Computed values

| compound | case | functional | remark | orders of magnitude in uptake-rate ratio, TiN(100) over Si<sub>3</sub>N<sub>4</sub>, at 250 °C | orders of magnitude in uptake-rate ratio, TiN(100) over Si<sub>3</sub>N<sub>4</sub>, at 350 °C |
|---|---|---|---|---|---|
| clean (100) face of TiN versus amorphous Si<sub>3</sub>N<sub>4</sub> carrying 4.3 NH<sub>2</sub> and 4.3 NH groups per square nanometer | initial uptake of (1-ethyl-1,4-cyclohexadiene)(ethylbenzene)ruthenium after the inhibitor butanal (100 Pa; a layer with a one-molecule gap in each cell wherever it stays), precursor gas at 10 Pa | transition-state theory on r2SCAN+rVV10 (no better than guessing on published processes) | this method missed its lab check on sticking probabilities; first steps on ideal surfaces, not a film's selectivity; one patch of a glass that a learned potential made; the slab has a lower form; this approach missed its lab check on selectivity; uptake on Si3N4 is rough; uptake on TiN(100) is rough | -11.3 | -10.0 |